Computed values

Calculations on Ag$_2$PbGeO$_4$ (space group P-3m1) with r2SCAN yield a formation energy from the elements of -0.6 eV atom⁻¹.
With rSCAN, we obtain for ordered W$_{0.5}$Mo$_{0.5}$Te$_2$ (space group P-6m2) (remark: doubtful: it includes the strain energy of another functional's geometry) a formation energy from the elements of -0.2 eV atom⁻¹.
Calculations on LaFeS$_3$ (space group Pm-3m) with r2SCAN (remark: doubtful: it includes the strain energy of another functional's geometry) yield a formation energy from the elements of -1.2 eV atom⁻¹.
Calculations on GeBi$_2$Se$_2$Te$_2$ (space group I-4m2) with PBE+SOC (remark: doubtful: it includes the strain energy of another functional's geometry) yield a formation energy from the elements of -0.1 eV atom⁻¹.
Calculations on CoRu2 (space group P-3m1) with MACE-MPA-0 (machine-learned potential) yield a formation energy from the elements of 0.2 eV atom⁻¹.
With LDA, we obtain for ordered GaTe$_{0.5}$Se$_{0.5}$ (space group P-6m2) (P-6m2 order with 5% unlike pairs) (remark: doubtful: it includes the strain energy of another functional's geometry) a formation energy from the elements of -0.4 eV atom⁻¹.
With r2SCAN, we obtain for HfSnTiN$_3$ (space group P3m1) a formation energy from the elements of -1.2 eV atom⁻¹.
With r2SCAN, we obtain for LuCdGe (space group P6$_3$mc) a formation energy from the elements of -0.4 eV atom⁻¹.
With PBEsol, we obtain for Cd3HgTe4 (space group R3m) a formation energy from the elements of -0.3 eV atom⁻¹.
With LDA, we obtain for Bi$_4$AsO$_4$I (space group C2/m) (remark: doubtful: it includes the strain energy of another functional's geometry) a formation energy from the elements of -1.1 eV atom⁻¹.
With LDA, we obtain for Sn$_8$C$_7$Ge (space group P3m1) (remark: doubtful: it includes the strain energy of another functional's geometry) a formation energy from the elements of 0.8 eV atom⁻¹.
With MACE-MPA-0 (machine-learned potential), we obtain for ZrGe$_2$SiO$_8$ (space group C2/m) a formation energy from the elements of -2.4 eV atom⁻¹.
With PET-OMat-S (machine-learned potential), we obtain for Sc$_2$In$_2$YN$_5$ (space group R3m) a formation energy from the elements of -1.0 eV atom⁻¹.
Calculations on CaCoCrO$_4$ (space group Pnma) with PBE+U yield a formation energy from the elements of -2.3 eV atom⁻¹.
Calculations on Cs$_2$SnPbBr$_3$Cl$_3$ (space group Pmmm) with PBEsol yield a formation energy from the elements of -1.4 eV atom⁻¹.
With SevenNet-l3i5 (machine-learned potential), we obtain for c-boron nitride a formation energy from the elements of -1.2 eV atom⁻¹. As measured, it has a formation enthalpy of -266.8 kJ/mol (cubic (c-BN), 298 K, fluorine combustion calorimetry).
With RPBE, we obtain for BaSnO$_2$S (space group P4/mmm) a formation energy from the elements of -1.5 eV atom⁻¹.
Calculations on Ti$_3$TaSi$_4$ (space group Pmmm) with TPSS yield a formation energy from the elements of -0.5 eV atom⁻¹.
With MACE-MPA-0 (machine-learned potential), we obtain for SnPtS$_2$Se$_2$ (space group P-3m1) (remark: doubtful: it includes the strain energy of another functional's geometry) a formation energy from the elements of -0.3 eV atom⁻¹.
With PBEsol, we obtain for tetragonal Sr2SnRuO6 (space group I4/m) a formation energy from the elements of -2.0 eV atom⁻¹.
Calculations on PbRuO3Te (space group Amm2) with SevenNet-l3i5 (machine-learned potential) yield a formation energy from the elements of -0.6 eV atom⁻¹.
Calculations on Li$_6$Eu$_6$As$_{17}$ (space group I-43m) with PBE+U yield a formation energy from the elements of -0.5 eV atom⁻¹.
Calculations on KFeTi$_2$F$_{11}$ (space group C2/m) with PBE+U yield a formation energy from the elements of -3.4 eV atom⁻¹.
Calculations on In$_4$ScBAs$_5$N (space group P3m1) with LDA (remark: doubtful: it includes the strain energy of another functional's geometry) yield a formation energy from the elements of -0.1 eV atom⁻¹.